Computed values

MgZn5O6 (No. 146), -2% biaxial strain parallel to (0001); MACE-MPA-0 (machine-learned potential); energy relative to the unstrained cell: 6.764 meV/atom; mean in-plane stress, positive in tension: -4.481 GPa
zinc-blende GeC (F-43m), +2% biaxial strain in the (001) plane; PET-OMat-S (machine-learned potential); energy relative to the unstrained cell: 9.535 meV/atom; mean in-plane stress, positive in tension: 6.131 GPa
Ge3Si2C (No. 44), +3% strain along [001], no Poisson relaxation; DFT-LDA (remark: doubtful); energy relative to the unstrained cell: 8.128 meV/atom
GaAl2F9 (P4/mmm), -1% uniaxial strain along [110]; SevenNet-l3i5 (machine-learned potential); energy relative to the unstrained cell: 0.576 meV/atom; uniaxial stress, positive in tension: -1.454 GPa
Ge2Si3 (C2/m), +2% biaxial strain in the (001) plane; GFN1-xTB (tight binding); energy relative to the unstrained cell: 7.653 meV/atom; mean in-plane stress, positive in tension: 2.614 GPa
ordered Hf0.25Zr0.75O2 (No. 38), uniaxially strained by -1.5% along [001]; DFT (PBE); energy relative to the unstrained cell: 2.281 meV/atom; uniaxial stress, positive in tension: -4.000 GPa
rock-salt LiH, -1% biaxial strain parallel to (111); DFT (PBEsol); energy relative to the unstrained cell: 0.812 meV/atom; mean in-plane stress, positive in tension: -1.119 GPa
AgO4I (No. 121), (001) biaxial strain, ε∥ = +2%, ε⊥ = 0; PBE+D3(BJ); energy relative to the unstrained cell: 2.865 meV/atom; mean in-plane stress, positive in tension: 1.721 GPa
ordered Hf0.5Zr0.5Ge0.5Si0.5O4 (No. 82), uniaxially strained by +1.5% along [100]; PET-MAD-S 1.6+D3(BJ) (machine-learned potential); energy relative to the unstrained cell: 2.207 meV/atom; uniaxial stress, positive in tension: 4.735 GPa
orthorhombic perovskite BaTiO3, +1.5% biaxial strain parallel to (001); rigid-ion Morse (force field) (remark: doubtful); energy relative to the unstrained cell: 6.061 meV/atom; mean in-plane stress, positive in tension: 4.928 GPa
Cd2ZnSTe2 (No. 44), +2% biaxial strain parallel to (001); DFT-LDA; energy relative to the unstrained cell: 3.447 meV/atom; mean in-plane stress, positive in tension: 1.038 GPa
TiGeSi (F222), -3% uniaxial strain along [001], other dimensions held; PET-OMat-S (machine-learned potential); energy relative to the unstrained cell: 15.67 meV/atom; uniaxial stress, positive in tension: -11.52 GPa
CdBrI, 2D sheet, isotropic in-plane strain of +1.6%; DFT (PBEsol); energy relative to the unstrained cell: 2.302 meV/atom; mean in-plane stress, positive in tension: 0.561 N/m
ordered YSc0.5Al0.5N2 (No. 166), (10-10) biaxial strain, ε∥ = +1.5%, ε⊥ = 0; DFT-LDA; energy relative to the unstrained cell: 7.733 meV/atom; mean in-plane stress, positive in tension: 6.815 GPa
Sc2InN3 (No. 164), uniaxially strained by -1% along [0001]; DFT-LDA; energy relative to the unstrained cell: 1.390 meV/atom; uniaxial stress, positive in tension: -3.584 GPa
ordered Mg0.5Zn0.5O (No. 123), -2.4% strain along [110], no Poisson relaxation; PET-OMAD-S+D3(BJ) (machine-learned potential); energy relative to the unstrained cell: 5.660 meV/atom; uniaxial stress, positive in tension: -8.363 GPa
ordered YTa0.5Nb0.5O4 (No. 5), uniaxially strained by -1.5% along [010]; MACE-MPA-0 (machine-learned potential); energy relative to the unstrained cell: 1.561 meV/atom; uniaxial stress, positive in tension: -2.652 GPa
ordered AlP0.2As0.8 (No. 160), (0001) biaxial strain, ε∥ = +1%, ε⊥ = 0; GFN1-xTB (tight binding); energy relative to the unstrained cell: 2.117 meV/atom; mean in-plane stress, positive in tension: 1.529 GPa
CaMg2Sb2 (No. 164), +1.2% biaxial strain parallel to (10-10); PET-MAD-S 1.6 (machine-learned potential); energy relative to the unstrained cell: 1.868 meV/atom; mean in-plane stress, positive in tension: 0.891 GPa
Si2GeO6 (No. 5), (001) biaxial strain, ε∥ = +3%, ε⊥ = 0; PET-MAD-S 1.6 (machine-learned potential); energy relative to the unstrained cell: 6.442 meV/atom; mean in-plane stress, positive in tension: 2.541 GPa
ordered ScHf2.5Zr0.5N (No. 38), (100) biaxial strain, ε∥ = -2.25%, ε⊥ = 0; PET-OMat-S (machine-learned potential); energy relative to the unstrained cell: 17.15 meV/atom; mean in-plane stress, positive in tension: -6.936 GPa
CuAl2-type Zr2Ni, uniaxially strained by -1.5% along [100]; EAM (force field); energy relative to the unstrained cell: 0.549 meV/atom; uniaxial stress, positive in tension: -0.644 GPa
NbTi3O8 (No. 25), (010) biaxial strain, ε∥ = +2.4%, ε⊥ = 0; MACE-MPA-0 (machine-learned potential); energy relative to the unstrained cell: 13.86 meV/atom; mean in-plane stress, positive in tension: 4.788 GPa
CdZnSeTe (Pmm2), -1% biaxial strain in the (001) plane; Stillinger-Weber (force field); energy relative to the unstrained cell: 1.323 meV/atom; mean in-plane stress, positive in tension: -0.769 GPa